{"formula": "monoclinic ZrO₂", "case": "Re-for-Zr substitution, μ_tot(q = 0) = 3 μB, μ_tot(q = -1) = 2 μB", "xc": "HISS", "remark": "the host also self-traps holes; such values missed their lab check", "vertical optical emission energy, defect to valence band, charge -1 before capture [eV]": 4.33, "E_opt (vertical), hole photoionization to the valence band from charge 0 [eV]": 6.10}
{"formula": "the reaction CH3C(CH)CC(CH2)CH3* + O* → CH3C(CH)CC(CH)CH3* + OH* on Ru(10-11)", "xc": "r2SCAN+rVV10//rev-vdW-DF2", "remark": "not checked against measurements", "reaction energy with each species adsorbed separately [eV]": 0.12}
{"formula": "surface reaction SiBrI₂(ads) → SiI₂(ads) + Br(ads) on C49-TiSi₂(021) with Si termination (lattice parameters a < c < b)", "xc": "harmonic transition-state theory on optB88-vdW//rev-vdW-DF2", "remark": "the same calculation in rev-vdW-DF2 missed its lab check on barriers; the surface itself rearranges; an adsorbate has partly split; the barrier may be far too high, as the path may not begin at the reactant's lowest pose; an earlier saddle may be higher", "log10(k_1/s⁻¹), forward step, T = 200 °C": 7.6, "log10(k_1/s⁻¹), forward step, T = 300 °C": 8.5, "log10(k_1/s⁻¹), forward step, T = 400 °C": 9.2}
{"formula": "the aqueous cleavage of the Si-C bond of SiF3-CH3 (a cluster model of a low-k organosilicate) by water (helped by ethylenediamine)", "case": "3 further explicit waters, etchant at 1 mol/L, associative path", "xc": "ωB97M-V/SMD//B3LYP-D4", "remark": "this method missed its lab check", "ΔG_RC relative to isolated reactants (T = 25 °C) [kJ mol⁻¹]": 31.2, "Gibbs energy change from the separated reactants to the first intermediate (adduct) at 25 °C [kJ mol⁻¹]": -24.2, "free energy of the second transition state (Si–O bond formation and hydrogen transfer) with respect to the isolated reactants at 25 °C [kJ mol⁻¹]": 20.7, "relative Gibbs energy of the adduct INT2 (25 °C, separated reactants as zero) [kJ mol⁻¹]": 16.2, "Gibbs energy of the third transition state relative to the separated reactants (Si-C breaks and H transfer, 25 °C) [kJ/mol]": 112.7, "relative free energy of the product complex (PC) at 25 °C, with the sum of the isolated reactants set to zero [kJ mol⁻¹]": -120.5}
{"formula": "Rh", "sg": "#225", "case": "freestanding 0.88 nm (111) film, 4 ML, T = 300 K, I ∥ [1-21]", "xc": "PBEsol on rescaled r2SCAN geometries", "remark": "not checked against measurements", "G_ball/W (ΔE_F = -0.2 eV) [G₀/nm]": 22.2, "G_ball/W (ΔE_F = -0.1 eV) [G₀/nm]": 21.5, "G_ball/W (ΔE_F = +0.1 eV) [G₀/nm]": 19.9, "G_ball/W (ΔE_F = +0.2 eV) [G₀/nm]": 19.8}
{"formula": "Al₂O₃", "case": "knocked-on oxygen atom, corundum-type, 4-fold Al coordination, 190-atom cell, T = 0 K, single 42.8 eV recoil event, launched ~3° off one of its bond axes toward the bonded atom, 3° from the vector to a bonded neighbor and 120° from [0001], aimed to pass 0.1 Å from the Al atom 1.9 Å ahead", "xc": "r2SCAN molecular dynamics", "ΔE_pot at 2.48 fs (relative to the pristine crystal) [eV]": 6.98, "ΔE_pot at 4 fs (relative to the pristine crystal) [eV]": 23.95, "ΔE_pot at 5.79 fs (relative to the pristine crystal) [eV]": 23.40, "ΔE_pot at 8.87 fs (relative to the pristine crystal) [eV]": 9.05, "ΔE_pot at 12.83 fs (relative to the pristine crystal) [eV]": 15.12, "ΔE_pot at 18.31 fs (relative to the pristine crystal) [eV]": 13.51}
{"formula": "gas-phase dissociation ZrCl3(OEt)⁺ → ZrCl2(OEt) + Cl⁺", "xc": "ωB97M-V//ωB97X-D3(BJ)", "remark": "not checked against measurements", "ΔE of dissociation at 0 K [eV]": 7.68}
{"formula": "Si(100)-(2×1) with two H atoms per dimer, one at each end", "case": "Cl atom (in C3H7Cl2Si; bonded to Si; one of 2 alike) of the adsorbed product of the step Si-H* + Si(nPr)Cl3 → Si-Si(nPr)Cl2* + HCl, at a coverage of 0.85/nm²", "xc": "PBEsol ΔSCF on r2SCAN+rVV10 geometries", "remark": "not checked against measurements; the product may have lower forms", "core-level Cl 2p3/2 binding-energy shift (relative to Cl bonded to Si in gaseous Si(nPr)Cl3) [eV]": -1.94}
{"formula": "bare TiN(100)", "case": "reaction benzotriazole → C6H4N3* + H* (by N-H scission, with the H going to the surface's N), 1.16 nm² cell", "xc": "r2SCAN+rVV10", "final-state (FS) bond length of the new H–N bond [Å]": 1.04}
{"formula": "MoHOCl₃* → MoOCl₃* + H* on Mo(110)", "xc": "harmonic transition-state theory on RPBE//rev-vdW-DF2", "remark": "only an estimate, as no saddle converged", "log10(k_1/s⁻¹), forward step, T = 200 °C": 9.2, "log10(k_1/s⁻¹), forward step, T = 300 °C": 9.9, "log10(k_1/s⁻¹), forward step, T = 400 °C": 10.4, "log10(k_rev/s⁻¹) at 300 °C, per site at unit coverages": 7.6}
{"formula": "an adlayer of CHC on Ir(111)", "case": "1.03 nm² cell", "xc": "RPBE//rev-vdW-DF2", "remark": "the surface itself rearranges; at best metastable in rev-vdW-DF2; a forced packing, past saturation", "average formation energy per adsorbate with respect to CH₄ and H₂ gases, 9.7 adsorbates/nm² [eV]": 4.40}
{"formula": "amorphous GaZnO_x (Ga/Zn = 5/1)", "case": "Ga atom (neighbours O at 1.82, 1.84 and 1.91 Å; H at 1.62 Å; nearest metal Zn at 3.03 Å; 1.62 Å from the defect) at an O vacancy holding one H (charge 0; as H on metal; the missing O was bonded to 3 Ga; nearest metals Ga at 1.7 Å, Ga at 2.2 Å, Ga at 2.3 Å, Zn at 3.2 Å and Ga at 3.5 Å)", "xc": "LAK on r2SCAN geometries", "remark": "not checked against measurements; a learned potential made the glass; the isotropic part lacks core polarization; this form is never the stable one in HSE06", "A_iso(⁶⁹Ga) [MHz]": 802, "smallest-magnitude principal value of the ⁶⁹Ga hyperfine tensor [MHz]": 772, "intermediate-magnitude principal value of the ⁶⁹Ga hyperfine tensor [MHz]": 773, "⁶⁹Ga hyperfine tensor eigenvalue of greatest magnitude [MHz]": 861}
{"formula": "non-crystalline SiO₂ carrying 4.1 OH per nm² of surface", "case": "N atom (in C2H8NSi; bonded to 2 C and Si; accepting an H bond from O) of the adsorbed product of the step O-SiH(NMe2)2* → O-SiH2(NMe2)* + MeN=CH2 (earlier: SiH(NMe2)3 binds at O-H and loses NMe2 as HNMe2), at a coverage of 0.69/nm²", "xc": "r2SCAN+rVV10", "remark": "one small patch, and a learned potential made the glass; the surface is metastable, as it has a lower form; the product may have lower forms", "interatomic distance between bonded N and C atoms [Å]": 1.47, "interatomic distance between bonded N and Si atoms [Å]": 1.75, "accepted H-bond length (H···acceptor, O donor) [Å]": 1.66, "perpendicular height above the outermost heavy atom of the adsorbate-free substrate [Å]": 0.3}
{"formula": "OH-terminated bixbyite In₂O₃(111) with a bridging OH density of 3.4 nm⁻²", "case": "N atom (in C9H24HfN3; bonded to 2 C and Hf, and to In of the surface) of the adsorbed product of the step O-H* + Hf(NEtMe)4 → O-Hf(NEtMe)3* + HNEtMe, at a coverage of 0.56/nm²", "xc": "PBEsol ΔSCF on r2SCAN+rVV10 geometries", "remark": "its lab check passed, but had no case like this; the product may have lower forms", "N 1s XPS peak position on a binding-energy scale zeroed at the adsorbate-free surface's vacuum level and calibrated with one measured line [eV]": 402.25}
{"formula": "anatase TiO2 with 1 B for Ti and 1 F for O in 8 formula units", "case": "lowest arrangement found, stress-free, space group P1, the ideal anatase cell's axes a ≤ b", "xc": "PBEsol on r2SCAN+rVV10 geometries", "remark": "this method missed its lab check", "electronic dielectric constant along a": 5.98, "high-frequency dielectric constant along b": 5.61, "ε_∞ (E ∥ c)": 5.73}
{"formula": "bare cubic TaN(100), distorted", "case": "surface Ta atom (bonded to 5 N and H, and to C of the adsorbate; 0.7 Å below the adsorbate-free surface's top heavy atom; one of 2 alike) beside intact adsorbed AlMe3, coverage 0.65 per nm²", "xc": "PBEsol ΔSCF on r2SCAN+rVV10 geometries", "remark": "its lab check passed, but had no case like this; the thin slab distorts; the surface is metastable, as it has a lower form; the slab is probably too thin, so it may be 0.4 eV off", "XPS chemical shift of Ta 4f7/2 from the substrate component [eV]": -0.12}
{"formula": "rock-salt MgO", "case": "interstitial Ga atom, minimum-energy geometry along the jump path", "xc": "HSE", "remark": "a rival form or path lies close; not checked against measurements", "isotropic elastic dipole in charge state +3 with the Fermi level at the VBM (positive for lattice expansion) [eV]": 31.4}
{"formula": "Pd₂Si", "sg": "#189", "case": "H interstitial migration, in the (001) plane, along the overall fastest direction, excluding tunneling, 1 bar H₂ atmosphere, hypothetical dilute solution without compound formation", "xc": "PBEsol + harmonic transition-state theory on rescaled r2SCAN geometries and vibrations", "remark": "not checked against measurements", "log₁₀ of the permeability Φ (atoms m⁻¹ s⁻¹) at 100 °C": 10.3, "log₁₀ of the permeability Φ (atoms m⁻¹ s⁻¹) at 400 °C": 14.1, "log₁₀ of the permeability Φ (atoms m⁻¹ s⁻¹) at 800 °C": 16.0}
{"formula": "the gas-phase reaction SiBr4 + HF → SiFBr3 + HBr", "xc": "ωB97M-V//PBE0-D3(BJ)", "reaction enthalpy ΔH_r at T = 298 K [kJ mol⁻¹]": -54.4, "G(products) − G(reactants) at 298 K and 1 bar [kJ mol⁻¹]": -59, "G(products) − G(reactants) at 500 K and 1 bar [kJ mol⁻¹]": -63, "G(products) − G(reactants) at 700 K and 1 bar [kJ mol⁻¹]": -67}
{"formula": "second transition state in the aqueous cleavage of the Si-N bond of Si(NH2)2(OH)-NHSiH3 (a cluster model of silicon nitride) by water (helped by acetic acid)", "case": "3 further explicit waters, etchant at 1 mol/L, associative path; at this point: H transfer", "xc": "B3LYP-D4/C-PCM", "Si–N distance to the leaving group [Å]": 1.736, "imaginary frequency magnitude [1/cm]": 654}
{"formula": "amorphous InGaZnO4 (cooled at 270 K/ps)", "case": "O atom (bonded to 3 In; 2.76 Å from the defect) at an O vacancy holding one H (charge -1; as H on metal; the missing O was bonded to 2 In and 2 Zn; nearest metals Zn at 1.8 Å, In at 2.1 Å, Zn at 2.1 Å, In at 2.4 Å and Ga at 3.3 Å)", "xc": "r²SCAN", "remark": "such values missed their lab check; a learned potential made the glass; it may ionize in a larger cell; metals trap two of the electrons, and in HSE06 such forms are almost never as stable as charge +1", "NQCC C_Q for ¹⁷O [MHz]": 6.15, "asymmetry parameter of the nuclear quadrupole interaction": 0.54}
{"formula": "shorted Hf₀.₅Zr₀.₅O₂-based FeCAP (Pca21 phase, (001) orientation) with MoSi₂(001) electrodes terminated by silicon", "case": "8 cation planes thick, ordered alloy, tetragonal MoSi2 strained to fit the film, abrupt single-domain model, polarization counted from cubic fluorite, polarized from bottom to top, with one O vacancy in the outermost layer at the top interface, one per 53 Å², neutral cell", "xc": "RPBE on r2SCAN+rVV10 geometries", "remark": "not checked against measurements", "energy of vacancy formation (uncorrected, O₂ reservoir at 0 K) [eV]": 3.94}
{"formula": "CoSi₂", "sg": "#225", "case": "freestanding 1.23 nm (111) film, 12 atomic planes, both surfaces ending in Si 0.77 Å above the adjacent Co plane as cut, ordered N overlayer adsorbed on the upper surface at a coverage of 8.2 atoms nm⁻²", "xc": "r²SCAN", "remark": "not checked against measurements; the adsorbed layer is unstable against desorbing as molecules", "adsorption energy per N atom relative to ½ N₂ (negative = bound, no ZPE) [eV]": 1.26}
{"formula": "F⁻ formation from gaseous GeFI₃ by electron-induced ion-pair dissociation, leaving GeI₃⁺", "xc": "ωB97M-V//ωB97X-D3(BJ)", "remark": "not checked against measurements", "thermodynamic energy threshold E_thr at 0 K [eV]": 9.09}
{"formula": "the gas-phase dissociation MoO(acac)⁺ → Mo(acac)⁺ + O", "case": "acac: acetylacetonato", "xc": "ωB97M-V//ωB97X-D3(BJ)", "remark": "not checked against measurements", "ΔE of dissociation at 0 K [eV]": 5.98}
{"formula": "chlorine atom replacing selenium in a free-standing 2H-MoSe₂ monolayer", "xc": "r2SCAN+rVV10", "lowest-energy charge state for a mid-gap Fermi level [e]": 1}
{"formula": "SiO₂ on InGaZnO₄ (both amorphous, model 2)", "case": "O atom (bonded to 1 Ga at 1.96 Å, 2 Zn at 1.98 to 2.12 Å and 1 In at 2.09 Å; 2.9 Å from the defect's centre; 2.8 Å into the amorphous InGaZnO4 from the interface) at an O vacancy with added 2 F (charge 0; 2.0 Å into the amorphous InGaZnO4 from the interface) in a stack", "xc": "PBEsol ΔSCF on HSE06 geometries", "remark": "atoms' shifts narrowly missed their lab check; one small model of the interface", "O 1s core-level shift with respect to the mean binding energy in the interior of a-InGaZnO₄ without the defect [eV]": -0.34, "initial-state term of the O 1s XPS chemical shift, measured from the mean peak position within the amorphous InGaZnO₄ layer of the model without the defect [eV]": -0.37, "final-state shift ΔE_FS(O 1s) vs. the mean line inside a-InGaZnO₄ without the defect [eV]": 0.03}
{"formula": "gas-phase reaction SiHMe(OEt)2 + NH3 → SiHMe(NH2)(OEt) + EtOH", "xc": "r2SCAN-D4//PBE0-D3(BJ)", "remark": "not checked against measurements; the barrier from the reactants' complex may be much higher", "single-step enthalpy barrier at 298 K from separated reactants [kJ mol⁻¹]": 102.6}
{"formula": "zinc-blende SiC", "case": "Mn-for-C substitution, q = +1, 2 unpaired spins, Mn relaxed into an interstitial-vacancy-like geometry", "xc": "PBEsol (partly with r2SCAN force constants) + T-matrix", "remark": "not checked against measurements; the defect's scattering is probably a little low; a weak resonance can come from the cell's size; leaves out scattering by the defect's spin or reorientation; from a small supercell, whose images affect the defect strongly", "resonant frequency of phonon–defect scattering [THz]": 3.5}
{"formula": "amorphous Ga₂O₃ (a-Ga₂O₃)", "case": "O atom (bonded to 3 Ga; 2.28 Å from the defect) at an O vacancy holding one H (charge -1; as H on metal; the missing O was bonded to 3 Ga; nearest metals Ga at 1.7 Å, Ga at 1.8 Å, Ga at 2.5 Å, Ga at 3.0 Å and Ga at 3.7 Å)", "xc": "HSE06 on r2SCAN geometries", "remark": "such values missed their lab check; a learned potential made the glass; metals trap two of the electrons, and in HSE06 such forms are almost never as stable as charge +1", "NQCC C_Q for ¹⁷O [MHz]": 5.40}
{"formula": "acetic acid adsorbed on amorphous Si2N2O with 1.7 NH2, 3.4 OH and 3.4 NH per nm²", "case": "non-dissociative adsorption, θ = 0.85 nm⁻²", "xc": "RPBE-D3//r2SCAN+rVV10", "remark": "not checked against measurements; one small patch, and a learned potential made the glass; the surface is metastable, as it has a lower form", "ΔE_ads (negative means binding) [eV]": -0.92}
{"formula": "Ni(PF₃)/NiSi(111) with mixed Ni/Si termination", "xc": "optB88-vdW//rev-vdW-DF2", "remark": "the same calculation in rev-vdW-DF2 missed its lab check", "E_form using solid Ni and HF, PH₃ and H₂ gases as references [eV]": -3.66}